Calculated properties

[HSE] CaMnPH (P63mc, hexagonal) (remark: not the ground state): magnetic moment = 1.21 Bohr magnetons per atom
[r2SCAN-L] ScNb2O6 (P21, monoclinic): density of electronic states g(E) within roughly 0.4 eV on either side of the Fermi level = 0.402 states/eV per atom
[vdW-DF2] Cu3AsSeS3 (Amm2, orthorhombic): calculated band gap = 0.00 eV
[HSE06+D3] C4H6O2Te2 (P-1, triclinic): calculated band gap = 1.88 eV
[PBEsol+SOC] CePt2Zn3 (P6/mmm, hexagonal), -3% (0001) biaxial strain, out-of-plane dimension fixed: density of electronic states g(E) within roughly 0.2 eV on either side of the Fermi level = 1.203 states/eV per atom, largest on-site spin moment = 0.034 Bohr magnetons
[HSEsol] ZrO2 (P42/nmc), +0.75% shear strain between [001] and [110]: calculated min. direct gap = 5.754 eV [expt.: ZrO2 (tetragonal, P42/nmc): smallest direct gap 5.87 eV (film, nanostructure, 5 nm layers in Al2O3 nanolaminate, Al2O3 absorption subtracted, optical transmission and reflection)]
[LDA+SOC] ScTa2Ga4 (I4/mmm), -0.75% biaxial strain in the (001) plane: V/N = 16.2 A^3/atom
[PET-OMat-S (machine-learned potential)] Ti2Ru8Zn3InGa2 (I4/mmm, tetragonal) (remark: without LO-TO splitting): ω_max(Γ) = 252 cm^-1
[GGA-PBEsol] B2 TiCu (Pm-3m) (remark: doubtful): density of electronic states g(E) within roughly 0.2 eV on either side of the Fermi level = 0.946 states/eV per atom
[EAM (force field)] PtCuAl6 (P4/mmm, tetragonal), at p = 12 GPa: V/N = 14.0 A^3/atom
[MACE-MPA-0 (machine-learned potential)] CoCu4In7 (Cmm2, orthorhombic): G_Hill = 16.11 GPa, VRH Young's modulus = 44.44 GPa, Poisson's ratio from the Hill-averaged bulk and shear moduli = 0.380, polycrystalline longitudinal sound velocity = 3.212 km s⁻¹, transverse elastic wave velocity in the polycrystal = 1.415 km s⁻¹, elastic Debye temperature θD = 177.6 K
[PET-OMAD-S (machine-learned potential)] MgHgSn2Sb4 (I-4, tetragonal): bulk modulus B = 43 GPa
[AM05] Sc2Ru6C (Fm-3m, cubic): calculated band gap = 0.00 eV
[GGA-PBEsol] Co2Ru4Ni6Cu3 (C2/m, monoclinic): calculated band gap = 0.00 eV
[GGA-PBEsol] MgNiO2 (P4/mmm) (remark: doubtful): E_form = -1.66 eV per atom
[r²SCAN] Sc5GeSeS4 (C2/m, monoclinic), (010) plane strained biaxially by +3.6%: density of electronic states g(E) within roughly 0.4 eV on either side of the Fermi level = 0.247 states/eV per atom, energy relative to the unstrained structure = 27.77 meV per atom, avg. in-plane stress (+ = tension) = 5.574 GPa
[HSE] LaY3Ag2 (P4/mmm, tetragonal): density of electronic states g(E) within roughly 0.2 eV on either side of the Fermi level = 0.936 states/eV per atom, G_Hill = 23.40 GPa, VRH Young's modulus = 60.03 GPa, elastic stiffness constant C11 = 74.34 GPa, elastic stiffness constant C12 = 36.57 GPa, elastic stiffness constant C13 = 32.52 GPa
[rVV10] Ne (Fm-3m, cubic) (remark: doubtful: two programs disagree under rVV10): V/N = 16.6 A^3/atom
[r²SCAN] LiBSe2 (I-42d, tetragonal): hole conductivity effective mass (directional harmonic mean) = 0.391 m₀
[HSE] Pt2ZnSi2 (P-3m1, trigonal), at p = 8 GPa: V/N = 14.8 A^3/atom
[r²SCAN] Nb5Ni (Cmmm, orthorhombic), uniaxially strained by +1% along [001]: density of electronic states g(E) within roughly 0.2 eV on either side of the Fermi level = 0.960 states/eV per atom, energy relative to the unstrained structure = 0.862 meV per atom, axial stress under uniaxial loading (tensile positive) = 1.744 GPa
[r2SCAN+rVV10] SnGeO3 (P21/c, monoclinic): average distance from the O site to its first coordination shell = 1.764 Å
[r²SCAN] CrB-type ScSi, (100) plane strained biaxially by +2%: V/N = 18.6 A^3/atom
[OFR2] Ru5CoNi2 (I4/mmm, tetragonal), at p = 16 GPa: magnetic moment = 0.21 Bohr magnetons per atom